Computed values

Formula	Case	Method	Remark	Core-level Ge 3d5/2 binding-energy shift (relative to Ge bonded to 4 F in gaseous GeF4) [eV]
α-cristobalite SiO₂(101) surface with 4.9 single silanol groups per nm²	Ge atom (in F3Ge; bonded to 3 F, and to O of the surface) of reacted GeF4 (split into F3GeHO (with OH from the slab, with no bond to the surface) and F (on Si)), areal coverage of 0.61 per square nanometer	PBEsol ΔSCF on r2SCAN+rVV10 geometries	not checked against measurements; a 3p hole stands in for the 3d one; other products may be lower	-1.84